| Compound | Space group | System | Functional | Remark | Result |
|---|---|---|---|---|---|
| bare β-Si3N4 (0001) surface | - | N atom (bonded to 2 C and Hf) of intact adsorbed HfCp(NMe2)3, adsorption density 0.67 nm⁻² | PBEsol ΔSCF on r2SCAN+rVV10 geometries | its lab check passed, but had no case like this; the surface is metastable, as it has a lower form; partly dissociated, with a bond stretched by over 18%; at best metastable, as a reacted form is lower | N 1s BE (vs. E_vac of the adsorbate-free surface, one-point calibration to experiment) 403.44 eV; N 1s relative binding energy (substrate line set to zero) 0.62 eV |
| free-standing (011) slab of polar orthorhombic (Pca21) HfO2 with 12 cation layers | - | polarization along c, per 37 Å² cell: 3 H2O on each side, 1 H⁺ removed from the positive side and added to the negative side | LDA on r2SCAN+rVV10 geometries | not checked against measurements; the bare film is only metastable | reaction energy per cell of the bare film taking up H2O (negative when exothermic) -12.325 eV |
| (101) surface of α-cristobalite SiO2 with a single-silanol density of 4.9 nm⁻² | - | C atom (in C2H6O2Sb; bonded to 2 H, O and C) of the adsorbed product of the step O-Sb(OEt)2* + H2O → O-Sb(OH)(OEt)* + EtOH (earlier: Sb(OEt)3 binds at O-H and loses OEt as EtOH), adsorption density 0.61 nm⁻² | PBEsol ΔSCF on r2SCAN+rVV10 geometries | not checked against measurements; the product may have lower forms; less sure, as electrons probably drifted into a level that the hole pulls down | core-level C 1s binding-energy shift (relative to C bonded to 2 H, O and C in gaseous Sb(OEt)3) 0.56 eV |
| a-InGaZnO (In:Ga:Zn = 1:4:1) | - | O atom (bonded to 2 Ga and 1 Zn; to 3 Ga and 1 Zn without the defect; 2.78 Å from the defect) at an O vacancy holding one H (charge -1; as H on metal; the missing O was bonded to 1 In and 3 Ga; nearest metals Ga at 1.8 Å, Ga at 2.0 Å, In at 2.5 Å, Ga at 2.5 Å and Ga at 3.1 Å) | HSE06 on r2SCAN geometries | such values missed their lab check; a learned potential made the glass; metals trap two of the electrons, and in HSE06 such forms are almost never as stable as charge +1 | nuclear quadrupole coupling constant C_Q of ¹⁷O 4.32 MHz |
| Al(C2H5)Br2 on Al-terminated ZrAl3(110) with the ZrAl₃-type (D0₂₃) structure | - | - | detailed balance with unit sticking on RPBE//rev-vdW-DF2 | the same calculation in rev-vdW-DF2 missed its lab check on binding energies | common logarithm of the desorption rate coefficient k_des in s⁻¹ at 200 °C 6.8; common logarithm of the desorption rate coefficient k_des in s⁻¹ at 300 °C 8.6; common logarithm of the desorption rate coefficient k_des in s⁻¹ at 400 °C 9.9 |
| diamond-cubic Ge | Fd-3m | P on Ge's site next to S on Ge's site, in its lowest form at each charge | DD-r2SCAN | - | ΔV_rel (q = +1, E_F = E_V) 1.2 Å^3; ΔV_rel (q = +1, E_F = E_C) 9.0 Å^3; biaxial strain coefficient of the formation energy ((001) plane, tensile strain positive) in charge state +1, Fermi energy at the valence-band maximum -7 meV/%; strain derivative of the defect formation energy for uniaxial stress along [110] (tensile strain positive), charge state +1, E_F at the VBM, minimum over defect orientations -65 meV/%; upper limit over orientations of the formation energy vs. tensile strain slope, uniaxial stress along [110], charge +1, Fermi energy at the valence band edge 58 meV/% |
| Si dangling bond (three Si back bonds) near the interface of HfO2/SiO2/Si(001) | - | 0.6 Å into the Si from interface 4, the lower (001) face of Si against SiO2, total charge 0, reaction: Si• + H2 → Si-H + H | RPBE | one path at one site in one model; an end point may not be fully relaxed; the same calculation in HSE06 missed its lab check | asymptotic reaction energy (separated reactants to separated products) 1.50 eV |
| indium gallium oxide (amorphous, 3 In per 1 Ga) | - | O atom (bonded to 2 In and 2 Ga; 3.67 Å from the defect) at interstitial H (charge +1; as a hydroxyl; nearest metals Ga at 2.5 Å, In at 2.6 Å, In at 2.9 Å, In at 3.0 Å and In at 3.1 Å) | LAK on r2SCAN geometries | such values missed their lab check; a learned potential made the glass | nuclear quadrupole coupling constant C_Q of ¹⁷O -2.68 MHz |
| a-InGaZnO (In:Ga:Zn = 10:1:1) | - | In atom (bonded to 5 O; 2.46 Å from the defect) at two interstitial H from a split H2 (charge 0; as one H on metal and a hydroxyl; the metals nearest to either H are In at 1.9 Å, In at 2.0 Å, In at 2.5 Å, In at 2.6 Å and In at 2.7 Å) | HSE06 on r2SCAN geometries | such values missed their lab check, which had only other elements; a learned potential made the glass; the sign means little, as η is near 1 | ¹¹⁵In nuclear quadrupole coupling constant (C_Q) 207 MHz |
| CCCHC(C)O adsorbed on the Rh(100) surface | - | - | rev-vdW-DF2 | this method missed its lab check | formation energy relative to CH4(g), H2O(g) and H2(g) 6.25 eV |
| cubic scandium oxide | Ia-3 | point defect H_O | r2SCAN with HSE06 band edges | the host's gap may be too narrow; this method missed its lab check | (0/+) level relative to the valence band maximum 4.91 eV; (0/+) level's depth below the conduction band minimum 0.78 eV |
| 4H-silicon carbide | - | (Ga_Si–O_i) defect complex, 4H polytype, charge 0, spin 1/2, on the quasi-cubic site of Si, about Cs symmetry, nucleus: C with 3 Si at 1.86 to 1.88 Å and 1 Ga at 1.96 Å, 3.11 Å from the atom with the most spin | PBEsol on HSE06 geometries | - | ¹³C isotropic hyperfine parameter a_iso 28.1 MHz; ¹³C anisotropic hyperfine parameter b (A∥ = a + 2b) 5.27 MHz; Voronoi spin population of the atom 0.053 electrons |
| MoTe2 (2H polytype, P63/mmc) containing 2.6×10²⁰ P atoms per cm³ on 1% of its Te lattice sites | - | bulk layered material, ordered neutral dopants, lattice constants fixed at pristine r2SCAN+rVV10 values, SOC neglected | LAK on r2SCAN+rVV10 geometries | not checked against measurements | total magnetization per dopant atom 0.99 μ_B; local magnetic moment of P 0.16 μ_B; magnetic moment on the ligands of P 0.24 μ_B |
| wurtzite aluminum nitride | P63mc | (Be_Al–V_N) defect complex, charge -1, spin 1/2, about Cs symmetry, nucleus: N with 4 Al at 1.86 to 1.94 Å, 4.78 Å from the atom with the most spin, mean of 2 alike | PBEsol on HSE06 geometries | the sign means little, as η is near 1 | e²Qq/h (¹⁴N) 0.21 MHz |
| gaseous NiHCl | - | name: chlorohydridonickel | G0W0@ωB97X-D3(BJ)//ωB97X-D3(BJ) | not checked against measurements | binding energy of the occupied level numbered 13 from the HOMO, degenerate sets counted once 15.5 eV; binding energy of the occupied level numbered 14 from the HOMO, degenerate sets counted once 15.9 eV; binding energy of the occupied level numbered 15 from the HOMO, degenerate sets counted once 24.3 eV |
| niobium carbide | Fm-3m | point defect Mn_Nb, chemical potentials bounded by the elemental phases or spontaneous vacancy formation, competing compounds not considered | DFT (r2SCAN) | not checked against measurements | solution energy of Mn under Nb-rich conditions, relative to bulk Mn 0.81 eV; solution energy of Mn under C-rich conditions, relative to bulk Mn 0.75 eV |
| amorphous Ga-Zn oxide (Ga:Zn = 1:1) | - | O atom (bonded to 2 Ga and 1 Zn; 3.60 Å from the defect) at interstitial H (charge -1; as a hydroxyl; nearest metals Zn at 2.4 Å, Zn at 2.5 Å, Ga at 2.6 Å, Ga at 2.8 Å and Zn at 3.0 Å) | LAK on r2SCAN geometries | such values missed their lab check; a learned potential made the glass; metals trap two of the electrons; includes a lasting rearrangement of the glass | nuclear quadrupole coupling constant C_Q of ¹⁷O -4.04 MHz |
| gas-phase insertion Pt(CH3)3Cp + SiHCl → Pt(SiHClCH3)(CH3)2Cp | - | - | ωB97X-D3(BJ) | - | r(Pt–C) of the reacting bond in the first reactant 2.05 Å; first-reactant Mayer bond order for the Pt–C bond that undergoes reaction 0.94; Hirshfeld charge of Pt in the first reactant 0.49 e |
| hexagonal boron nitride | - | (Be_B–N_B) defect complex, at the measured lattice, charge +1, atom: Be with 3 N at 1.52 to 1.62 Å, part of the defect | PBEsol ΔSCF on r2SCAN geometries | such values missed their lab check, which had only other elements | Be 1s core-level shift with respect to Be_B in the -1 charge state 2.69 eV |
| O vacancy plus F close to the interface between amorphous SiO2 and β-phase Ga2O3(-201) | - | site 1.0 Å deep in the β-Ga2O3 layer from interface 1 | DFT (r2SCAN) | one site in one model; not checked against measurements | dissociation energy for release of a free F atom, defect charge q = +1 in both initial and final states 6.43 eV; dissociation energy for release of a free F atom, defect charge q = 0 in both initial and final states 4.66 eV; binding energy (positive if bound) relative to a free F atom (Fermi level at the VBM of β-Ga2O3) 4.75 eV; binding energy (positive if bound) relative to a free F atom (Fermi level at mid-gap of β-Ga2O3) 6.26 eV; binding energy (positive if bound) relative to a free F atom (Fermi level at the CBM of β-Ga2O3) 4.81 eV |
| H-capped Si0.5Ge0.5(100)-(2×1) surface (one H per dimer atom) in which 3.3 H per nm² have been exchanged for Cl | - | recoil ejection of SiCl from the surface, outward normal recoil direction for the entire SiCl unit, held by 2 Si-Si and 1 Si-Ge bonds to the surface, Si 2.00 Å below the uppermost atom, 1.22 nm² slab at 0 K | HSE06 on r2SCAN geometries | not checked against measurements | neutral SiCl removal energy at frozen geometry 6.32 eV |
| HfZrO4 | Pc | Y on Zr's site, net spin 2 μB at charge +1 and 1 μB at charge 0 | DFT (r2SCAN) | the same atoms are lower as another defect; one charge would lose its carrier to a band; such values missed their lab check | effective mode energy in charge state +1, one-dimensional +1/0 configuration coordinate 23 meV; structural relaxation energy of the q = 0 state from the atomic positions of the q = +1 state 0.80 eV; mean number of phonons emitted (Huang–Rhys factor) on relaxing in charge state 0 from the charge +1 geometry 19; effective mode energy in charge state 0, one-dimensional +1/0 configuration coordinate 32 meV; emission FWHM at 0 K for electron capture in charge state +1 0.43 eV |
| amorphous InGaZnO4 generated with a cooling rate of 3 K/ps | - | O atom (bonded to 2 In, 1 Ga and 1 Zn; 2.69 Å from the defect) at an O vacancy with one H 2.3 Å away (charge -1; as H on metal; the missing O was bonded to 2 In and 1 Ga; the metals nearest to the vacant site are Ga at 1.4 Å, In at 1.8 Å, In at 2.2 Å, Ga at 3.3 Å and Zn at 3.5 Å) | HSE06 on r2SCAN geometries | such values missed their lab check; a learned potential made the glass; metals trap two of the electrons, and in HSE06 such forms are almost never as stable as charge +1 | nuclear quadrupole coupling constant C_Q of ¹⁷O -2.37 MHz |
| zinc-blende indium phosphide | F-43m | (P_In–Sn_In) defect complex, charge +1, Cs symmetry, local vibrational mode: the 7th highest of 11, mostly of atoms other than the defect's P, in a phonon gap | DFT (r2SCAN) | - | maximum single-atom fractional contribution to the kinetic energy of the mode among the 3 phosphorus atoms 2.26 Å from the defect's phosphorus atom 0.46; E_kin(atom)/E_kin(mode) for P at 2.26 Å from the defect P (rank 2 of 3 such atoms, largest share first) 0.23; proportion of the mode's vibrational kinetic energy localized on one P neighbor 2.26 Å from the P of the defect (3rd highest of 3 such neighbors) 0.07; fractional contribution of the defect's phosphorus atom to the kinetic energy of the mode 0.05 |